First-principles data

| Crystal | System | Theory | Remark | Result |
|---|---|---|---|---|
| gaseous GeF3I | name: trifluoroiodogermane | G0W0@ωB97X-D3(BJ)//ωB97X-D3(BJ) | - | negative of the energy of occupied level 7 relative to vacuum, counted from the highest, degenerate levels grouped 20.0 eV |
| gaseous SnH2(CF3) | name: dihydrido(trifluoromethyl)tin | G0W0@ωB97X-D3(BJ)//ωB97X-D3(BJ) | not checked against measurements | negative of the energy of occupied level 7 relative to vacuum, counted from the highest, degenerate levels grouped 15.6 eV; negative of the energy of occupied level 8 relative to vacuum, counted from the highest, degenerate levels grouped 16.2 eV; negative of the energy of occupied level 9 relative to vacuum, counted from the highest, degenerate levels grouped 16.6 eV; negative of the energy of occupied level 10 relative to vacuum, counted from the highest, degenerate levels grouped 16.7 eV; negative of the energy of occupied level 11 relative to vacuum, counted from the highest, degenerate levels grouped 19.5 eV; negative of the energy of occupied level 12 relative to vacuum, counted from the highest, degenerate levels grouped 19.5 eV |
| gaseous Sr(allyl) | name: (allyl)strontium | G0W0@ωB97X-D3(BJ)//ωB97X-D3(BJ) | not checked against measurements | negative of the energy of occupied level 7 relative to vacuum, counted from the highest, degenerate levels grouped 15.7 eV; negative of the energy of occupied level 8 relative to vacuum, counted from the highest, degenerate levels grouped 18.1 eV; negative of the energy of occupied level 9 relative to vacuum, counted from the highest, degenerate levels grouped 21.0 eV; negative of the energy of occupied level 10 relative to vacuum, counted from the highest, degenerate levels grouped 24.5 eV |
| gaseous Ga(NH2)2 | name: diamidogallium | G0W0@ωB97X-D3(BJ)//ωB97X-D3(BJ) | not checked against measurements | negative of the energy of occupied level 7 relative to vacuum, counted from the highest, degenerate levels grouped 12.9 eV; negative of the energy of occupied level 8 relative to vacuum, counted from the highest, degenerate levels grouped 14.9 eV; negative of the energy of occupied level 9 relative to vacuum, counted from the highest, degenerate levels grouped 15.4 eV; negative of the energy of occupied level 10 relative to vacuum, counted from the highest, degenerate levels grouped 16.1 eV; negative of the energy of occupied level 11 relative to vacuum, counted from the highest, degenerate levels grouped 16.3 eV; negative of the energy of occupied level 12 relative to vacuum, counted from the highest, degenerate levels grouped 25.1 eV |
| gaseous TaO2Br | name: bromodioxotantalum | G0W0@ωB97X-D3(BJ)//ωB97X-D3(BJ) | not checked against measurements | negative of the energy of occupied level 7 relative to vacuum, counted from the highest, degenerate levels grouped 13.2 eV; negative of the energy of occupied level 8 relative to vacuum, counted from the highest, degenerate levels grouped 13.6 eV; negative of the energy of occupied level 9 relative to vacuum, counted from the highest, degenerate levels grouped 24.1 eV; negative of the energy of occupied level 10 relative to vacuum, counted from the highest, degenerate levels grouped 27.8 eV |
| gaseous TiCp(OH) | name: (cyclopentadienyl)(hydroxo)titanium | G0W0@ωB97X-D3(BJ)//ωB97X-D3(BJ) | not checked against measurements | negative of the energy of occupied level 7 relative to vacuum, counted from the highest, degenerate levels grouped 13.7 eV; negative of the energy of occupied level 8 relative to vacuum, counted from the highest, degenerate levels grouped 15.8 eV; negative of the energy of occupied level 9 relative to vacuum, counted from the highest, degenerate levels grouped 17.6 eV; negative of the energy of occupied level 10 relative to vacuum, counted from the highest, degenerate levels grouped 18.1 eV; negative of the energy of occupied level 11 relative to vacuum, counted from the highest, degenerate levels grouped 22.6 eV; negative of the energy of occupied level 12 relative to vacuum, counted from the highest, degenerate levels grouped 27.0 eV |
| gaseous CHClBrI | name: bromochloroiodomethane | G0W0@ωB97X-D3(BJ)//ωB97X-D3(BJ) | - | negative of the energy of occupied level 7 relative to vacuum, counted from the highest, degenerate levels grouped 15.1 eV; negative of the energy of occupied level 8 relative to vacuum, counted from the highest, degenerate levels grouped 16.3 eV |
| gaseous ZrCl2Br2 | name: dibromodichlorozirconium | G0W0@ωB97X-D3(BJ)//ωB97X-D3(BJ) | not checked against measurements | negative of the energy of occupied level 7 relative to vacuum, counted from the highest, degenerate levels grouped 12.9 eV; negative of the energy of occupied level 8 relative to vacuum, counted from the highest, degenerate levels grouped 13.6 eV; negative of the energy of occupied level 9 relative to vacuum, counted from the highest, degenerate levels grouped 23.9 eV; negative of the energy of occupied level 10 relative to vacuum, counted from the highest, degenerate levels grouped 24.8 eV; negative of the energy of occupied level 11 relative to vacuum, counted from the highest, degenerate levels grouped 38.9 eV |